First-principles data

Q: What does DFT-r2SCAN give for MoGaAl$_{4}$ (Cmc2$_{1}$, No. 36)?
A: The distance between nearest aluminum atoms is 2.69 angstrom, the Ga–Al nearest-neighbor distance is 2.69 angstrom and the Mo–Al nearest-neighbor distance is 2.71 angstrom.

Q: What does DFT-r2SCAN give for RbCuCrTeSeS (P2$_{1}$/m, No. 11)?
A: The Cr–S nearest-neighbor distance is 2.37 angstrom, the Cu–Se nearest-neighbor distance is 2.37 angstrom, the Cu–Te nearest-neighbor distance is 2.60 angstrom and the Rb–S nearest-neighbor distance is 3.28 angstrom.